Computed values

## SiGeO4 (P63)
AM05 results
remark: doubtful: it includes the strain energy of another functional's geometry
formation energy referenced to the P6322 phases of SiO2 and GeO2: 11.24 meV atom⁻¹

## SiGe3O8 (P3, no. 143)
WC results
remark: doubtful: it includes the strain energy of another functional's geometry
formation energy referenced to the P6322 phases of SiO2 and GeO2: 6.793 meV atom⁻¹